First-principles data

revM11 predicts that Ag1 As2 Au1 K2 Rb2 in Pm (at the lattice parameters of Rb2K2AgAuP2) has a theoretical energy band gap of 5.7 eV.
SOGGA11-X predicts that Ga4 S1 Se3 in P6_3mc (6 GPa) has a theoretical energy band gap of 3.1 eV.
HSEsol gives ScCr2AlO6 in R3 a theoretical energy band gap of 4.4 eV.
r²SCAN gives Ba1 Ca2 F1 In1 O4 in I4/mcm a theoretical energy band gap of 3.8 eV.
HSE06 predicts that the Ta-Ni compound TaNi4 in R-3m has a theoretical energy band gap of 0.0 eV.
PBEsol gives the lanthanum manganese aluminum oxide La2MnAlO6 in R-3 a theoretical energy band gap of 0.0 eV.
HSE06+D3(BJ) predicts that Cl10 H6 Pb4 Si4 in P-1 (-3.6% [100] uniaxial strain, lateral dimensions fixed) has a theoretical energy band gap of 3.0 eV.
mBEEF predicts that the Hf-Ni-Ga compound Hf6NiGa2 in P-62m has a theoretical energy band gap of 0.0 eV.
HSE12s gives C3H3N7S3 in P-1 a theoretical energy band gap of 1.7 eV.
HSE06 gives Ga1 Mg1 S1 Sc1 Se2 Te1 in P1 (at the lattice parameters of MgGaAlSe2STe) a theoretical energy band gap of 2.3 eV.
MVS predicts that C1 O2 in Pbcn has a theoretical energy band gap of 7.9 eV.
r²SCAN predicts that the La-Sc-Ag compound La2ScAg in I4/mmm (at the lattice parameters of La2YAg) has a theoretical energy band gap of 0.0 eV.
r²SCAN predicts that the Ta-Mo compound Ta6Mo in I4/mmm (3 GPa) has a theoretical energy band gap of 0.0 eV.
r2SCAN+SOC gives the zinc silicide ZnSi5 in Cmmm a theoretical energy band gap of 0.0 eV.
PBEsol+D3(BJ) predicts that Cd8 S3 Se1 Te4 in C2 (at the lattice parameters of Hg8SeS3Te4) has a theoretical energy band gap of 0.5 eV.
HSE06+D3 predicts that Mg2Al2Se5 in P-3m1 has a theoretical energy band gap of 2.2 eV.